Simulation summary

* HfO₂:La (monoclinic P21/c, 12.5 cat.% La, compensating V_O at 3.12% of O sites, dopants sequentially filling adjacent cation planes ⊥ polar-phase c axis), variable-cell relaxation to zero stress, Hf₂₈La₄O₆₂ supercell: r2SCAN+rVV10 mean Bader charge of La 2.15 e, mean Bader charge of Hf 2.71 e, mean Bader charge of O -1.36 e